Calculated properties

- hafnon (HfSiO4), complex formed by a P substitutional on Si and the O vacancy, charge 0, spin 1/2, about Cs symmetry, nucleus: Si with 4 O at 1.63 Å, 7.21 Å from the atom with the most spin: DD-PBE0 on HSE06 geometries (remark: this charge is never the stable one; the isotropic part lacks core polarization) isotropic HFCC of ²⁹Si -10.3 MHz, A_dip(²⁹Si) (A∥ = A_iso + 2A_dip) -0.60 MHz
- reaction chd* → cyclo[CH2CHCHCHCHCH]* + H* on Mo/Si-terminated tetragonal MoSi2(110), chd: 1,3-cyclohexadiene: RPBE//rev-vdW-DF2 (remark: not checked against measurements) reaction energy for separately adsorbed reactants and products 0.45 eV
- Ru(0001), with a quarter layer of O in hcp hollows (2×2), band of the bend of CH bonded to two C and Ru (mixed with the C-C stretch of CH bonded to two C and Ru; the highest in wavenumber of 5 such; 3 modes per cell) at the reacting site after the step RuCp2 → C10H9Ru* + H* (RuCp2 dissociates at a C-H bond of a ring), 1.0 nm² cell: rev-vdW-DF2 (remark: such values missed their lab check in r2SCAN+rVV10; the product may have lower forms) intensity-weighted ⟨ν̃_harm⟩ 1393 cm^-1
- gaseous AlO2, name: aluminium dioxide: binary-encounter-Bethe (BEB) theory on Hartree-Fock orbitals with an ωB97M-V threshold (remark: not checked against measurements) Maxwellian-averaged ionization rate coefficient at an electron temperature of 2 eV 1.4e-16 m³/s, Maxwellian-averaged ionization rate coefficient at an electron temperature of 3 eV 1.2e-15 m³/s, Maxwellian-averaged ionization rate coefficient at an electron temperature of 5 eV 7.5e-15 m³/s
- hydroxylated anatase TiO2(001), OH_t density = 4.7 nm⁻² (t = terminal), reaction O-H* + Sn(NMe2)4 → O-Sn(NMe2)3* + HNMe2 (first ligand exchange), in-plane supercell area 1.28 nm²: r2SCAN+rVV10 (remark: other bonds change too) zero-point energy correction to the reaction energy from the separated reactants to the separated products 0.04 eV
- gaseous Rh(CH3CH2O)Cl2: r2SCAN-D4//ωB97X-D3(BJ) ΔE(singlet → triplet) -1.1 kJ mol⁻¹
- Cl/Ge(001)-(2×1), Cl-covered everywhere but the reaction site, reaction I* + H* → HI(g) (recombinative desorption) at the two atoms of one dimer (Ge-I and Ge-H), in-plane supercell area 2.56 nm²: r2SCAN+rVV10 (remark: this method missed its lab check on barriers; the saddle covers only part of the step) activation energy E_a 1.55 eV, energy barrier of the reverse surface reaction, from adsorbed products 0.22 eV, max(E_j − E_i) over all states i and later states j of the reaction path, including the desorbed state 2.29 eV
- Ni2Si [Pnma], Co on Si's site, rich limits set by the pure elements or spontaneous vacancies, ignoring other compounds: PBEsol on r2SCAN geometries (remark: not checked against measurements) solution energy of Co under Ni-rich conditions, relative to bulk Co 0.36 eV, solution energy of Co under Si-rich conditions, relative to bulk Co 2.23 eV
- 2H-WS2 [P63/mmc], N on S's site, 2H polytype, at the measured lattice, charge -1, C3v symmetry, local vibrational mode: the highest of 3: HSE06 hybrid DFT ν_harm 611 cm^-1
- bare Re(0001), reaction N2H4 → NH2* + NH2* (dissociative adsorption), 1.05 nm² cell: r2SCAN+rVV10 ΔZPE‡ (transition state minus adsorbed state) -0.11 eV, zero-point energy correction to the transition-state energy relative to the separated reactants -0.03 eV, ZPE correction to the adsorption energy of the unreacted adsorbed state 0.08 eV, ΔZPE of reaction (separated reactants → product) -0.03 eV
- Sn/Ti(0001) (single adatom, B step, triangular microfacet): r2SCAN+rVV10 (remark: the adatom is metastable, as it's lower once it enters or rearranges the surface) energy change for attachment to the step from the lower terrace, relative to the terrace site -0.722 eV
- one additional S atom incorporated in an amorphous Ta2N matrix, average over structural realizations, tunnelling omitted: PBEsol + harmonic transition-state theory on rescaled r2SCAN geometries and vibrations (remark: not checked against measurements; a most stable site has a host atom moved to another place, and a lower one may have been missed; an unconverged hop may be higher; mostly host atoms move at a saddle, so the prefactor is poor; for H in metallic glasses such barriers are mostly above the measured ones; a learned potential made the glass; may be off by several orders of magnitude) log₁₀[D(25 °C)/(m²/s)] -70.4, log₁₀[D(100 °C)/(m²/s)] -57.6, log₁₀[D(400 °C)/(m²/s)] -35.0
- amorphous ternary oxide containing indium and zinc in a mole ratio of 1 to 2, In atom (bonded to 5 O and 1 H; to 6 O without the defect; 2.10 Å from the defect) at an O vacancy holding two H (charge +2; as one H on metal and a hydroxyl; the missing O was bonded to 1 In and 3 Zn; nearest metals Zn at 1.9 Å, Zn at 2.0 Å, In at 2.2 Å, Zn at 2.2 Å and Zn at 2.8 Å): r2SCAN meta-GGA (remark: not checked against measurements; a learned potential made the glass; without the cell's charged background, about 0.2 eV higher per unit of positive charge; with the core hole its sign may differ) initial-state In 1s core-level binding energy shift relative to the In average in the defect-free film 0.71 eV, In 1s BE shift (initial state only, same atom, defective minus pristine) 0.34 eV
- one Cl atom on free-standing graphene with a divacancy whose 4 rim atoms are replaced by N and O in turn: transition-state theory on RPBE-D3(0) on r2SCAN+rVV10 geometries (remark: not checked against measurements; bonds of the sheet break open; the atom probably desorbs more easily than it passes; rough, by a factor of ten or more; no tunnelling) decadic logarithm of the rate coefficient in s⁻¹ for surmounting the through-sheet barrier from the landing site at 25 °C -26.4, decadic logarithm of the rate coefficient in s⁻¹ for surmounting the through-sheet barrier from the landing site at 400 °C -4.9
- slab model of the monoclinic Hf0.5Zr0.5O2 (001) surface (P21/c, free-standing, 6 cation layers), Hf–Zr plane-alternated film, 2×1 periodicity, bare, 2 Dy_Hf and 1 V_O per cell of area 53 Å², dopants in the surface cation layer on the lower-vacuum-level side of the undoped film: PBEsol on r2SCAN+rVV10 geometries (remark: not checked against measurements) Dy solution energy with bixbyite Dy2O3 as the Dy source and monoclinic HfO2 as the sink -0.234 eV per Dy, Δ(ΔE_vac) on doping (higher minus lower vacuum-level face of the undoped film) 0.64 eV
- breaking of the Si-N bond in a cluster model of SiCN, Si(CH2SiH3)(OH)2-NHSiH3, by H3PO4 with H3O⁺ participation in the aqueous phase, 3 extra explicit H2O, [preassociated etchant] = 1 M, associative mechanism: LC-ωPBE-D3(BJ)/SMD//B3LYP-D4 (remark: this method missed its lab check; the change with temperature is unreliable; ωB97M-V's Si-N barriers are far below those from measured etch rates) log10 k (Eyring, per bond, k in s⁻¹, 80 °C, 1 M preassociated etchant) 4.5, log10 k (Eyring, per bond, k in s⁻¹, 160 °C, 1 M preassociated etchant) 3.8
- GaSb (F-43m) with Cd on 1.56% of the Ga sites (2.7×10²⁰ cm⁻³), periodic array of neutral dopants, at the undoped r2SCAN+rVV10 lattice: r2SCAN meta-GGA (remark: the same calculation in HSE06 missed its lab check) effect of spin-orbit interaction on the optical effective mass m*_opt (pure host, rigid bands, equal hole count) 24 %
- pristine CoSi2(111) terminated by a complete Si–Co–Si triple layer, Al atom (in AlCl2; bonded to 2 Cl, and to Co of the surface) of reacted AlMeCl2 (split into AlCl2 (on Co) and CH3 (on Si)), coverage 0.91 × 10¹⁴ cm⁻²: PBEsol ΔSCF on r2SCAN+rVV10 geometries (remark: not checked against measurements; other products may be lower) core-level Al 2p3/2 binding-energy shift (relative to Al bonded to C and 2 Cl in gaseous AlMeCl2, after adding the adsorbate-free surface's work function) -2.68 eV
- monoclinic HfO2 [P2_1/c], complex formed by a Nb substitutional on Hf and a Sn substitutional on Hf, charge 0, spin 1/2, about C1 symmetry, nucleus: Nb with 7 O at 1.98 to 2.27 Å, part of the defect and with the most spin: r2SCAN on HSE06 geometries (remark: not checked against measurements) ⁹³Nb quadrupolar coupling constant (C_Q) 116 MHz
- InMe3 adsorbed on hydroxylated monoclinic ZrO2(-111), with 2.3 terminal OH, 2.3 bridging OH and 2.3 H2O per nm², 0.75 intact molecules per nm²: rev-vdW-DF2//r2SCAN+rVV10 (remark: not checked against measurements; a bond of the surface opens) ΔE_ads (negative means binding) -0.78 eV
- Si2N2O [Cmc21], V migration by the interstitial mechanism, path: the lowest for long-range travel along one line, charge +2: r2SCAN meta-GGA (remark: a rival form or path lies close; the supercell may bias an open shell's anisotropy; not checked against measurements) activation energy for migration under hydrostatic strain, volume change -1.5% 0.810 eV, activation energy for migration under hydrostatic strain, volume change +1.5% 0.606 eV, diffusion barrier at -2% equibiaxial strain in the (001) plane 0.947 eV, diffusion barrier at +2% equibiaxial strain in the (001) plane 0.516 eV, migration energy at -1% strain under uniaxial stress along [100] 0.693 eV, migration energy at +1% strain under uniaxial stress along [100] 0.715 eV
- ordered Hf0.5Zr0.5O2 [Pc], complex formed by a F substitutional on O and an Y substitutional on Hf, ordered alloy, lowest-energy configuration for each charge state: DD-r2SCAN (remark: its two charges lie on unlike sites or axes; not checked against measurements) E(0/2-) - E_VBM 5.83 eV, pressure coefficient of the (0/-2) charge transition level with respect to the valence band edge 15 meV/GPa, pressure coefficient of E_C − ε(0/-2) -2 meV/GPa
- clean Mo(110) surface, one impact of a neutral 50 eV Ar atom, launched straight down at a 0 K slab, toward a spot 0.1 Å from the highest Mo atom, on a line 0.10 Å from a top Mo and 1.47 Å from another Mo 2.1 Å below the top: r2SCAN+rVV10 on r2SCAN geometries (remark: not checked against measurements; not converged with the k-mesh; one trajectory, not a mean) energy of the relaxed post-impact slab and all outgoing species at rest, relative to the initial slab plus the isolated projectile 3.07 eV
- H2O(a) + Cl(a) → HCl(a) + OH(a) on NiAl(100) (Al-terminated): harmonic transition-state theory on optB88-vdW//rev-vdW-DF2 (remark: the same calculation in rev-vdW-DF2 missed its lab check on barriers; freeing the products takes more than this barrier; a lower minimum lies just before the saddle; no saddle, and the path may rise further; a reactant or product has no intact minimum) log10 of the forward rate constant in s⁻¹ at 200 °C, per site at unit coverages 5.7, log10 of the forward rate constant in s⁻¹ at 300 °C, per site at unit coverages 6.9, log10 of the forward rate constant in s⁻¹ at 400 °C, per site at unit coverages 7.8
- (100)-oriented LiF surface, ligand transfer F* + SiHCl(CH3)2 → H* + SiFCl(CH3)2, which hands H to a top Li atom (originally bonded to 5 F), 1.18 nm² slab cell: r2SCAN+rVV10 (remark: a surface atom is also pulled from its site; the product has a lower form) zero-point energy correction to the reaction energy, from separated reactants to separated products -0.01 eV
- PH adsorbed on Al/Cu-terminated η2-CuAl(001) (axes b < c < a): rev-vdW-DF2 q_Bader(ads) -1.23 e, adsorption-induced work function change at a coverage of one adsorbate per 1.23 nm² -0.01 eV, largest harmonic frequency of the adsorbed species 2166 cm^-1
- α-AlF3(11-20), reaction AlBr2* + F* + HBr(g) → AlBr3* + HF(g) at a top Al atom (originally bonded to 5 F), 1.39 nm² cell: HSE06-D3(BJ)//r2SCAN+rVV10 (remark: not checked against measurements; a state may be metastable) ΔE_uptake of the ligand 0.43 eV
- β-Si3N4(0001) with 6.0 NH2/nm² and 6.0 NH/nm², band of the Si-N stretch of NH2 bonded to Hf and Si (4 modes per cell) at the reacting site after the step N-HfCl3* + N2H4 → N-HfCl2(NHNH2)* + HCl (earlier: HfCl4 binds at N-H and loses Cl as HCl), 1.5 nm² per periodic cell: r2SCAN+rVV10 (remark: the product may have lower forms) average bond length for the stretching mode 1.759 Å, interatomic force constant along the bond axis, from the Cartesian Hessian 16.6 eV/Å², portion of the band attributable to the stated motion 62 %
- hydroxylated α-Al2O3(0001), with 15.3 bridging OH per nm², band of the twist of CH2 bonded to two C (one mode per cell) at the reacting site after the step O-H* + Si(nPr)Cl3 → O-Si(nPr)Cl2* + HCl, 1.4 nm² cell: r2SCAN+rVV10 (remark: the product may have lower forms) portion of the band attributable to the stated motion 59 %
- tetragonal SrTiO3 [I4/mcm], vacancy of O next to interstitial H, charge +1, Cs but nearly C2v symmetry: PBEsol at r2SCAN's lattice (remark: the perfect host has unstable modes in r2SCAN; the H fills the vacancy) mean H–Ti distance over 2 neighbors of the defect H atom in a 70-site cell with one k-point 2.063 Å
- Ni(CH2CHCH2)2 adsorbed on Al-terminated Ni2Al3(10-11): optB88-vdW//rev-vdW-DF2 (remark: the same calculation in rev-vdW-DF2 missed its lab check; some starts fell apart, so it may be short-lived) binding energy to the surface (negative if bound) -3.48 eV, formation energy w.r.t. Ni(s) + CH4(g) + H2(g) 3.78 eV
- RuSi [Pm-3m], Ni dissolved, element-rich limits at μ_i = μ_i(pure element) or where a vacancy formation energy reaches zero, other compounds neglected: PBEsol on r2SCAN geometries (remark: the same calculation in r2SCAN missed its lab check; this route is in doubt) equilibrium activation energy Q for diffusion via Ru vacancies in the Ru-rich limit, measured from its lowest-energy site 5.56 eV, equilibrium activation energy for diffusion by the Ru vacancy mechanism, relative to its most stable site (Si-rich limit) 3.97 eV